[r²SCAN+D3(BJ)] Li2ClI (space group I-42d): mean electronic dielectric constant ε_∞ = 2.810, long-wavelength refractive index n_∞ averaged over polarisation directions = 1.676, signed birefringence (n_ε − n_ω) = 0.007
[r2SCAN] HgPb2I3Cl (space group Cm): mean electronic dielectric constant ε_∞ = 4.151, long-wavelength refractive index n_∞ averaged over polarisation directions = 2.038
[PBEsol] YScLu4Ta2O14 (space group C2/m): mean electronic dielectric constant ε_∞ = 4.901, long-wavelength refractive index n_∞ averaged over polarisation directions = 2.214
[PBEsol] AgCNS (space group C2/c): mean electronic dielectric constant ε_∞ = 5.065, long-wavelength refractive index n_∞ averaged over polarisation directions = 2.251
[PBEsol] SrCdOTe (space group Cmc21) (remark: doubtful): mean electronic dielectric constant ε_∞ = 6.066, long-wavelength refractive index n_∞ averaged over polarisation directions = 2.463
[PBEsol] SrCaTiPtO6 (space group I-4) (remark: doubtful): mean electronic dielectric constant ε_∞ = 7.239, long-wavelength refractive index n_∞ averaged over polarisation directions = 2.691
[PBEsol+D3(BJ)] CsCaSbCl6 (space group P312): mean electronic dielectric constant ε_∞ = 2.841, long-wavelength refractive index n_∞ averaged over polarisation directions = 1.685, signed birefringence (n_ε − n_ω) = -0.120
[PBEsol] Rb2NbSeBrCl4 (space group I4mm): mean electronic dielectric constant ε_∞ = 3.858, long-wavelength refractive index n_∞ averaged over polarisation directions = 1.964
[r²SCAN+D3(BJ)] KNaLiVTe4 (space group I-4) (remark: doubtful): mean electronic dielectric constant ε_∞ = 7.890, long-wavelength refractive index n_∞ averaged over polarisation directions = 2.809
[r²SCAN+D3(BJ)-ATM] Cs2Rb2OIBr (space group I4mm): mean electronic dielectric constant ε_∞ = 2.769, long-wavelength refractive index n_∞ averaged over polarisation directions = 1.664
[PBEsol] Sr6Te3S2Se (space group C2): mean electronic dielectric constant ε_∞ = 5.700, long-wavelength refractive index n_∞ averaged over polarisation directions = 2.388
[AM05] Zn3MoO6 (space group R3): mean electronic dielectric constant ε_∞ = 6.119, long-wavelength refractive index n_∞ averaged over polarisation directions = 2.474, signed birefringence (n_ε − n_ω) = -0.117